We ran PBEsol + Boltzmann transport with a constant relaxation time on Sn₆NiLu₂ [Cmmm] (geometry optimized at the r²SCAN level, axis convention a < c < b) (remark: the same calculation in r2SCAN missed its lab check on Hall coefficients for a constant mean free path; a component's sign depends on the scattering that is assumed; so anisotropic that a polycrystal's value can lie far from the mean) and found that its ordinary low-field Hall coefficient R_H for B ∥ a at 295 K (negative for electrons) is 2.46 ×10⁻¹⁰ m³/C, its ordinary Hall coefficient for B ∥ b and ω_cτ ≪ 1 at 295 K (R_H < 0 for electrons) is 0.128 ×10⁻¹⁰ m³/C, its ordinary weak-field Hall coefficient at 295 K with the field along the c axis (negative for electron-like carriers) is 0.108 ×10⁻¹⁰ m³/C and its ordinary Hall coefficient R_0 in the weak-field limit at 295 K, averaged over directions (negative for electron-like carriers) is 0.898 ×10⁻¹⁰ m³/C.
We ran r2SCAN + Boltzmann transport with a constant relaxation time on AlTiAu₂ [Fm3̄m] (r2SCAN-relaxed structure) (remark: this method missed its lab check on Hall coefficients for a constant mean free path; the lattice has imaginary phonons at 295 K in one or more functionals) and found that its initial slope dρ_H/dB of the ordinary Hall resistivity at 295 K (negative if electron-like) is -3.94 ×10⁻¹⁰ m³/C.
We ran r2SCAN + Boltzmann transport with a constant mean free path on GaLi [Fd3̄m] (r2SCAN-relaxed structure) (remark: this method missed its lab check; may not be converged; the bands' parts of the mean Hall coefficient nearly cancel, so unequal scattering could change even its sign) and found that its initial slope dρ_H/dB of the ordinary Hall resistivity at 295 K (negative if electron-like) is 8.66 ×10⁻¹⁰ m³/C.
We ran LAK + Boltzmann transport with a constant mean free path on parkerite-type Bi₂Pd₃Se₂ (r²SCAN geometry, cell setting with c < b < a) (remark: the same calculation in r2SCAN missed its lab check; the mean Hall coefficient's sign depends on the scattering that is assumed) and found that its ordinary Hall coefficient R_0 in the weak-field limit at 295 K, averaged over directions (negative for electron-like carriers) is 0.001 ×10⁻¹⁰ m³/C.
We ran PBEsol + Boltzmann transport with a constant mean free path on Cu₃AsS₄ [P4̄3m] (r2SCAN-relaxed structure) (remark: the same calculation in r2SCAN missed its lab check; the mean Hall coefficient's sign depends on the scattering that is assumed) and found that its initial slope dρ_H/dB of the ordinary Hall resistivity at 295 K (negative if electron-like) is 7.60 ×10⁻¹⁰ m³/C.
We ran PBEsol + Boltzmann transport with a constant mean free path on D023 TlPd₃ (r2SCAN-relaxed structure) (remark: the same calculation in r2SCAN missed its lab check) and found that its ordinary low-field Hall coefficient R_H for B ∥ a at 295 K (negative for electrons) is 23.7 ×10⁻¹⁰ m³/C, its ordinary weak-field Hall coefficient at 295 K with the field along the c axis (negative for electron-like carriers) is -4.89 ×10⁻¹⁰ m³/C and its ordinary Hall coefficient R_0 in the weak-field limit at 295 K, averaged over directions (negative for electron-like carriers) is 14.2 ×10⁻¹⁰ m³/C.
We ran PBEsol + Boltzmann transport with a constant relaxation time on SnGaCa [P6₃/mmc] (r2SCAN-relaxed structure) (remark: the same calculation in r2SCAN missed its lab check on Hall coefficients for a constant mean free path; a component's sign depends on the scattering that is assumed) and found that its ordinary low-field Hall coefficient R_H for B ∥ a at 295 K (negative for electrons) is -7.38 ×10⁻¹⁰ m³/C, its ordinary weak-field Hall coefficient at 295 K with the field along the c axis (negative for electron-like carriers) is -8.46 ×10⁻¹⁰ m³/C and its ordinary Hall coefficient R_0 in the weak-field limit at 295 K, averaged over directions (negative for electron-like carriers) is -7.74 ×10⁻¹⁰ m³/C.
When InPtY [P6̄2m] (r2SCAN-relaxed structure) is calculated with LAK + Boltzmann transport with a constant mean free path (remark: the same calculation in r2SCAN missed its lab check; so anisotropic that a polycrystal's value can lie far from the mean), the ordinary low-field Hall coefficient R_H for B ∥ a at 295 K (negative for electrons) is 2.36 ×10⁻¹⁰ m³/C, the ordinary weak-field Hall coefficient at 295 K with the field along the c axis (negative for electron-like carriers) is 9.32 ×10⁻¹⁰ m³/C and the ordinary Hall coefficient R_0 in the weak-field limit at 295 K, averaged over directions (negative for electron-like carriers) is 4.68 ×10⁻¹⁰ m³/C.